With PBE0, we obtain for a pair made of a Ge dopant on a Zr site and a C dopant on an O site (GeZr–CO) in m-ZrO2 (remark: some electrons of C_O–Ge_Zr(-4) may be the host's own) a (-2/-4) charge transition level above the VBM of 5.23 eV.
Calculations on F vacancy in BaAgSeF (space group P4/nmm) with r²SCAN with HSE06 band edges yield a (+1/0) charge transition level above the VBM of 2.04 eV and a donor ionization energy (+1/0) of 0.23 eV.
With r²SCAN, we obtain for a pair made of a Mg dopant on a Hf site and a F dopant on an O site (MgHf–FO) in HfO2 (space group Pca21) (remark: the host may rearrange around F_O–Mg_Hf(+2); a lower state of F_O–Mg_Hf(+2) may be missing; the host may rearrange around F_O–Mg_Hf(+1)) a (+2/+1) charge transition level above the VBM of -0.16 eV.
With r²SCAN with HSE06 band edges, we obtain for a P dopant on a Si site (PSi) in ordered BeSn0.5Si0.5As2 (space group I-4) (remark: further charges may be stable) a (+1/0) charge transition level above the VBM of 0.96 eV and a donor ionization energy (+1/0) of 0.35 eV.
Calculations on a missing Bi atom (VBi) in CaMg2Bi2 (space group P-3m1) with r²SCAN+rVV10 with HSE06 band edges yield a (+1/0) charge transition level above the VBM of 0.74 eV, a donor ionization energy (+1/0) of 0.38 eV, an acceptor ionization energy (0/-1) of 1.10 eV and a (0/-1) charge transition level below the CBM of 0.02 eV.
With PBE0, we obtain for a Zn dopant on an Y site (ZnY) in C-type Y2O3 (remark: the host may rearrange around Zn_Y(+1); the host may rearrange around Zn_Y(+2)) a (+2/+1) charge transition level above the VBM of 0.59 eV.
With r²SCAN, we obtain for a pair made of a P dopant on a Si site and a Hf dopant on a Si site (PSi–HfSi) in beta-Si3N4 (space group P63/m) a (+1/-1) charge transition level above the VBM of 3.07 eV and a (-1/-3) charge transition level above the VBM of 3.98 eV.
With r²SCAN with HSE06 band edges, we obtain for a Nb dopant on a Si site (NbSi) in CdSiAsP (space group Cc) a (+1/0) charge transition level above the VBM of 0.59 eV, a donor ionization energy (+1/0) of 1.23 eV, an acceptor ionization energy (0/-1) of 1.33 eV and a (0/-1) charge transition level below the CBM of 0.49 eV.